{"formula": "B-Nb2O5", "sg": "C2/c", "case": "B on O's site, on the 8f site with 2 Nb neighbours at a mean 1.94 Å", "xc": "DD-RSH-CAM", "remark": "this charge state isn't settled", "B–O nearest-neighbour bond length for charge +5 [Å]": 1.36, "Δr(B) from the lattice site, q = +5 [Å]": 1.93, "B–O nearest-neighbour bond length for charge +4 [Å]": 1.35, "Δr(B) from the lattice site, q = +4 [Å]": 1.96, "B–O nearest-neighbour bond length for charge +1 [Å]": 1.39, "Δr(B) from the lattice site, q = +1 [Å]": 1.34}
{"formula": "zircon (ZrSiO4)", "case": "B_Zr center", "xc": "DD-RSH-CAM", "B–O nearest-neighbour bond length for charge +3 [Å]": 1.37, "Δr(B) from the lattice site, q = +3 [Å]": 1.48, "B–O nearest-neighbour bond length for charge +2 [Å]": 1.36, "Δr(B) from the lattice site, q = +2 [Å]": 1.51, "B–O nearest-neighbour bond length for charge +1 [Å]": 1.37, "Δr(B) from the lattice site, q = +1 [Å]": 1.48}